Computed values

| Formula | Space group | System | Theory | Remark | Work function [eV] | experiment |
|---|---|---|---|---|---|---|
| AgAu4 | - | (001) film, ~7 Å slab cut parallel to the {110} planes of the cubic parent structure | PBEsol | - | 5.1 | - |
| (001)-oriented orthorhombic FePTa surface | Pnma, orthorhombic | film thickness 13.7 Å | LDA | doubtful | 4.1 | - |
| (100)-oriented TiAl3-type InPd3 surface | - | film thickness 8.2 Å | PBEsol | - | 4.7 | - |
| (0001)-oriented hexagonal tantalum disilicide surface | - | film thickness 10.9 Å | PBEsol | - | 4.2 | TaSi2 (P6222): work function = 4.71 eV (298 K) |
| (001)-oriented C49 hafnium disilicide surface | Cmcm, orthorhombic | film thickness 9.1 Å | r²SCAN | - | 4.4 | HfSi2 (Cmcm): work function = 4.51 eV (298 K) |
| (010)-oriented orthorhombic B4LuRu surface | Pbam, orthorhombic | film thickness 17.1 Å | r²SCAN | - | 4.5 | - |
| (001)-oriented rocksalt indium phosphide surface | Fm-3m, cubic | film thickness 8.2 Å | r²SCAN | - | 4.9 | InP (zincblende, F-43m): work function = 4.65 eV (5e+15 carriers per cm³, 300 K, n-type, photoemission) |
| FeB-type TiSi | Pnma | (100) surface, 6.5 Å film | PBE | - | 3.0 | - |
| (100)-oriented tetragonal lutetium nickel borocarbide surface | I4/mmm, tetragonal | film thickness 6.9 Å | r²SCAN | - | 4.3 | - |
| C40 NbSi2 | P6222 | (0001) surface, 10.9 Å film | r²SCAN | - | 4.1 | NbSi2 (P6222): work function = 4.19 eV (298 K) |
| (100)-oriented tetragonal Ir2Pd surface | I4/mmm, tetragonal | film thickness 5.5 Å | PBE | - | 4.9 | - |
| rhombohedral GeSb2SeTe3 | R3m, rhombohedral | sheet, N = 2 layers | LDA | doubtful | 5.2 | - |